Calculated properties

At the harmonic transition-state theory on RPBE//rev-vdW-DF2 level, the reaction SiHOC(CH3)(CHC(CH3)(O))* → acac* + SiH* on Ru(10-15) (acac: acetylacetonate) (remark: a bond is so stretched that an adsorbate may be little more than its pieces; the saddle has no imaginary mode on a rigid slab; a lower path, on which other bonds change too, may exist; the barrier may be far too high, as the path may not begin at the reactant's lowest pose; the saddle is mainly another motion than the bond's breaking) shows a log10(k$_{f}$/s⁻¹) at 200 °C of 1.4, a log10(k$_{f}$/s⁻¹) at 300 °C of 3.5 and a log10(k$_{f}$/s⁻¹) at 400 °C of 4.9.

According to harmonic transition-state theory on RPBE//rev-vdW-DF2, the reaction Ir(MeCp)(chd)* → Ir(cyclo[CH2CHCHCHCHCH])(MeCp)* + H* on Ir(111) precovered with 5.6 NH per nm² (1.61 nm² cell, chd: 1,3-cyclohexadiene) (remark: the layer has a lower arrangement that the search missed; the search may have missed a lower arrangement of the layer; may be too fast, as any rise to the separated fragments isn't counted; the reactant is unbound in this method, so this means little) has a log10(k$_{f}$/s⁻¹) at 200 °C of -3.3, a log10(k$_{f}$/s⁻¹) at 300 °C of -0.6 and a log10(k$_{f}$/s⁻¹) at 400 °C of 1.4.

According to harmonic transition-state theory on RPBE//rev-vdW-DF2, the reaction C2H6* → 2 CH3* on Mo(110) (remark: only an estimate, as no saddle converged; the reactant is unbound in this method, so this means little) has a log10(k$_{f}$/s⁻¹) at 200 °C of -7.0, a log10(k$_{f}$/s⁻¹) at 300 °C of -4.1 and a log10(k$_{f}$/s⁻¹) at 400 °C of -2.1.

According to harmonic transition-state theory on optB88-vdW//rev-vdW-DF2, the dissociation of adsorbed CH$_{3}$CH$_{2}$CH$_{2}$ into adsorbed CH$_{3}$CHCH$_{2}$ and H on Rh(111) (remark: the same calculation in rev-vdW-DF2 missed its lab check on barriers) has a log10(k$_{f}$/s⁻¹) at 200 °C of 10.1, a log10(k$_{f}$/s⁻¹) at 300 °C of 10.6, a log10(k$_{f}$/s⁻¹) at 400 °C of 11.0 and a log10 k$_{b}$ (s⁻¹ per site, unit coverages) at 300 °C of 6.1.